ReMoS4 (Pm), +2% equibiaxial strain in (001) / PBE+D3(BJ) / ΔE vs. the undeformed cell: 7.280 meV per atom / half-trace of the in-plane stress tensor (compression negative): 3.216 GPa
ordered In0.25Ga0.25Al0.5N (P-42m), +0.5% equibiaxial strain in (001) / PET-OMAD-S (machine-learned potential) / ΔE vs. the undeformed cell: 0.401 meV per atom / half-trace of the in-plane stress tensor (compression negative): 1.060 GPa
LuYO3 (P3m1), ε_biax = +2% in the (11-20) plane, all other strains zero / DFT-PBE (remark: doubtful) / ΔE vs. the undeformed cell: 9.215 meV per atom
Ta4ZrC5 (C2/m), +2.4% equibiaxial strain in (001) / DFT-r2SCAN (remark: doubtful) / ΔE vs. the undeformed cell: 27.54 meV per atom
SnAl2Zr (Pmm2), -1% uniaxial deformation along [100] / PET-OMat-S (machine-learned potential) / ΔE vs. the undeformed cell: 0.957 meV per atom / σ (uniaxial, tension positive): -1.430 GPa
ordered LiTa0.5Nb0.5O3 (Amm2), ε_biax = +1.5% in the (100) plane, all other strains zero / PET-OMat-S (machine-learned potential) / ΔE vs. the undeformed cell: 2.642 meV per atom / half-trace of the in-plane stress tensor (compression negative): 1.885 GPa
Ta2O5 (tantalum pentoxide) (Pmmn), +2.25% equibiaxial strain in (001) / DFT-r2SCAN (remark: doubtful: it includes the strain energy of another functional's geometry) / ΔE vs. the undeformed cell: 17.20 meV per atom
Al5Cu2Ag5 (P3m1), +4.5% [1-100]/[11-20] shear strain / optB88-vdW (remark: doubtful) / ΔE vs. the undeformed cell: 0.450 meV per atom
Ta2AgLiO6 (R3), -1% equibiaxial strain in (0001) / MACE-MPA-0 (machine-learned potential) / ΔE vs. the undeformed cell: 1.738 meV per atom / half-trace of the in-plane stress tensor (compression negative): -2.396 GPa
In2Ga3Al3N8 (Pm), -0.5% biaxial strain in the (100) plane / DFT-PBEsol / ΔE vs. the undeformed cell: 0.612 meV per atom / half-trace of the in-plane stress tensor (compression negative): -1.527 GPa
AlGa2As3 (P3m1), +2% [11-20] uniaxial strain, lateral dimensions fixed / MACE-MPA-0 (machine-learned potential) / ΔE vs. the undeformed cell: 3.547 meV per atom / σ (uniaxial, tension positive): 2.351 GPa
BaCaTi2O6 (P4/mmm), -1.2% biaxial strain in the (110) plane / PET-OMat-S (machine-learned potential) / ΔE vs. the undeformed cell: 3.945 meV per atom / half-trace of the in-plane stress tensor (compression negative): -4.330 GPa
rock salt strontium telluride (Fm-3m), -2.4% uniaxial deformation along [001] / DFT-PBE / ΔE vs. the undeformed cell: 5.618 meV per atom / σ (uniaxial, tension positive): -2.029 GPa
MoAl12 (Im-3), +2.25% shear strain between [110] and [001] / PET-OMat-S (machine-learned potential) / ΔE vs. the undeformed cell: 1.310 meV per atom / τ_shear: 1.114 GPa
ordered In0.75Ga0.25As (R3m), +2.4% uniaxial deformation along [0001] / rev-vdW-DF2 / ΔE vs. the undeformed cell: 4.135 meV per atom / σ (uniaxial, tension positive): 2.026 GPa
ordered SnGe1.5Si0.5N4 (Cm), ε_biax = +1.5% in the (001) plane, all other strains zero / PET-OMAD-S (machine-learned potential) / ΔE vs. the undeformed cell: 7.740 meV per atom / half-trace of the in-plane stress tensor (compression negative): 7.335 GPa